Simulation summary

At the HSE06 hybrid DFT level, H_i near SiO2/4H-SiC on the polar (0001) and (0001̄) faces (model 3) (2.4 Å past interface 2 into amorphous SiO2 on the 4H-SiC(000-1) C face, bonds to 1 O when charged +1, to 1 O when charged -1) (remark: one site in one model; its rebonding leaves an atom further out short of a bond; involves a charge that breaks a bond of the interface's own; the H stays a proton, with its electrons on the stack's own atoms; this method missed its lab check) shows an isotropic C-13 hyperfine coupling of the atom with the most spin (charge state 0) of 105.4 MHz.